First-principles data

Cu4 Ru1 Y5 in P4/mmm
functional: r²SCAN
plasma frequency: 4.35 eV
rms Fermi velocity: 4.92 ×10⁵ m/s
resistivity times mean free path: 13.7 ×10⁻¹⁶ Ω m²
lowest plasma frequency: 4.11 eV
highest plasma frequency: 4.46 eV
resistivity times mean free path along best axis: 12.3 ×10⁻¹⁶ Ω m²

Br4 I2 K2 U1 in C2/m
functional: r2SCAN+U
magnetic moment: 0.00 μB/atom

F3 H2 K1 in C2/c
functional: r²SCAN
formation energy: -2.19 eV/atom
observed: F3 H2 K1 (phase not stated): formation enthalpy -296.7 kcal/mol (298 K)

C28H24N2O2S in C2
functional: r2SCAN+rVV10
elastic constant (C11): 22.5 GPa
elastic constant (C12): 6.8 GPa
elastic constant (C13): 10.8 GPa
elastic constant (C22): 15.0 GPa
elastic constant (C23): 10.1 GPa
elastic constant (C33): 16.6 GPa